a dangling bond on an As atom back-bonded to one As, one Ga and one In, near the interface between Al2O3 and In0.5Ga0.5As(001) terminated by As (0.9 Å into the In0.5Ga0.5As from interface 1, the upper As-terminated (001) face of In0.5Ga0.5As against Al2O3) was studied in HSE06 (remark: one site in one model; one charge is only metastable; the carrier is trapped on other atoms nearby; this method failed its lab check on Si and SiC), where its transition level above valence band of In0.5Ga0.5As (+1/0) equals -0.33 eV, its transition level below conduction band of In0.5Ga0.5As (+1/0) equals 0.85 eV, its transition level above valence band of amorphous Al2O3 (+1/0) equals 3.74 eV and its transition level below conduction band of amorphous Al2O3 (+1/0) equals 1.70 eV.